DFT results

Al4PAs3 (Cm, monoclinic), (010)-oriented surface, film thickness 4.0 Å / HSE06@PBE / calculated band gap Eg: 2.73 eV
LiZnPTe2Se2 (C2, monoclinic) / rev-vdW-DF2 / electron band mass: 0.66 mₑ
CdI2-type iron diiodide / LDA / cell volume per atom: 28.0 Å³ per atom
In5GaSe6, neutral In vacancy (site 4 of 5) in a sheet, 36-atom cell, from the pure elements / r2SCAN+rVV10 (remark: doubtful: it includes the strain energy of another functional's geometry) / formation enthalpy: 2.75 eV
CoCuAl (F-43m, cubic), (110)-oriented surface, film thickness 9.7 Å / GGA-PBEsol / mean nearest-neighbor separation: 2.335 Å / film thickness (nucleus to nucleus): 8.528 Å / minimum distance between any two atoms: 2.271 Å
Hf2CN (P2/m, monoclinic), S atom occupying a N lattice site (site 1 of 2), on 1 of 6 sublattice sites / r²SCAN / cell parameter a: 5.684 Å / b: 3.273 Å / c: 8.018 Å / average of the 6 shortest interatomic distances from the doping site: 2.460 Å / relative change in volume per atom: 3.844 %
Si2GeC (P-4m2, tetragonal), neutral antisite C on the Si sublattice, supercell of 32 atoms / GGA-PBEsol / D(E) averaged from about 0.4 eV below to about 0.4 eV above EF: 0.219 states/eV per atom
wurtzite zinc monoselenide / HSE06+D3(BJ) / calculated direct band gap: 2.341 eV; vs observed: band gap = 2.8 eV (wurtzite, 300 K, direct)